Simulation summary

r2SCAN on HSE06 geometries gives Va(N) in AlN (charge -2, spin 1/2, about Cs symmetry, nucleus: Al with 4 N at 1.87 to 1.91 Å, 3.35 Å from the atom with the most spin, mean of 2 alike) a ²⁷Al quadrupolar coupling constant of -3.42 MHz and a site spin magnetisation (Voronoi-cell integration) of 0.004 electrons.
PBEsol on HSE06 geometries predicts that As(Al) in corundum (Al2O3) (charge -1, spin 1/2, about C3 symmetry, nucleus: Al with 6 O at 1.79 to 1.99 Å, 3.94 Å from the atom with the most spin, mean of 3 alike) has a ²⁷Al quadrupolar coupling constant of -5.33 MHz and a site spin magnetisation (Voronoi-cell integration) of 0.001 electrons.